First-principles data

Q: What does RPBE on r²SCAN geometries give for substitutional Be on the Ta site in amorphous Ta50Si20N30 (site average) (remark: not checked against measurements; a learned potential made the glass; some hops differ from the host atom's; only 2 sites gave a value; sites were chosen for an easy hop of the host's atom)?
A: The binding energy with an adjacent tantalum vacancy, positive when binding is favorable is -0.21 eV and the Q − Q_self for the vacancy hop, with Ta as the self-diffusing atom (barrier difference less binding) is -1.19 eV.